compound; symmetry; system; method; remark; result
Tl2MnBr6; Fm-3m; -; HSE06; -; calculated electronic band gap 0.78 eV
Ag3NO3Se; R3c; Br substitutional on Se, 1 in 4; LAK; -; "calculated largest energy gap near the Fermi level 0.943 eV; calculated gap between the highest occupied and lowest unoccupied levels 0.000 eV"
NaIBr2; P63/mmc; -; PET-OMat-S (machine-learned potential); -; enthalpy of formation -0.98 eV/atom
VIr5; Cmmm; -; MACE-MPA-0 (machine-learned potential); without LO-TO splitting; ω_max(Γ) 208 1/cm
half-Heusler CaAuBi; -; -; HSE06; doubtful: it includes the strain energy of another functional's geometry; enthalpy of formation -0.77 eV/atom
Rb3KZnP2; R3m; -; PET-MAD-S 1.6 (machine-learned potential); -; average volume per atom 37.2 Å^3/atom
marcasite-type RuN2; -; -; PBEsol; -; enthalpy of formation 0.17 eV/atom
TiRh4Al3; P4/mmm; neutral Al vacancy (site 3 of 3), 32-atom cell, from the pure elements; HSE06; doubtful: it includes the strain energy of another functional's geometry; formation enthalpy 2.02 eV